[SevenNet-0 (machine-learned potential)] Li2BeSiTe4 [Ama2]: B0 = 28 GPa
[PET-OMat-S (machine-learned potential)] Ta4Zr [I4/m]: B0 = 151 GPa
[SevenNet-l3i5 (machine-learned potential)] Cd7BeS7Se [R3m]: B0 = 53 GPa
[PBEsol] CdPb4Se5 [I4/mmm]: B0 = 53 GPa
[rigid-ion Morse (force field)] BaCa2ZnSi2O8 [P-3m1]: B0 = 105 GPa
[optB88-vdW] wurtzite HgTe: B0 = 35 GPa [measured: HgTe (zincblende, F-43m): bulk modulus 44 GPa]
[PET-MAD-S 1.6 (machine-learned potential)] Pt5Ge [C2/m]: B0 = 212 GPa
[optB88-vdW] CdSnCl6 [R-3]: B0 = 34 GPa
[r2SCAN] α-CW2 [P-3m1]: B0 = 331 GPa
[PET-OMat-S (machine-learned potential)] Ag2HgSiSe3Te [Cm]: B0 = 42 GPa
[r2SCAN] Zr2Te [P63/mmc], lattice fixed to that of Ti2Te: B0 = 190 GPa
[PBEsol] Cs2Te5 [C2/m]: B0 = 19 GPa